First-principles data

Formula & Space group & Theory & Result \\
\hline
Th4Sb2AsP & P2/m & r2SCAN+rVV10 & maximum ρλ over the transport axes 69.4 ×10⁻¹⁶ Ω m² \\
Hf$_3$N$_2$ & #160 & DFT-r2SCAN & cell volume per atom 13.9 Å3/atom \\
As$_2$Hf$_7$Sb$_2$ & #44 & DFT-r2SCAN & V$_{zz}$ at the As nucleus -6.59 ×10²¹ V/m²; arsenic electric field gradient (EFG) asymmetry parameter 0.67; magnitude of C$_Q$(As) 49.5 MHz; highest-frequency As NQR line 26.5 MHz \\
CdCl$_6$IrK & #149 & r2SCAN+rVV10 & elastic constant C$_{11}$ 48.1 GPa; elastic constant C$_{12}$ 26.2 GPa; elastic constant C$_{13}$ 16.2 GPa; elastic constant C$_{33}$ 19.7 GPa; elastic constant C$_{44}$ 10.8 GPa; elastic constant C$_{15}$ -4.9 GPa \\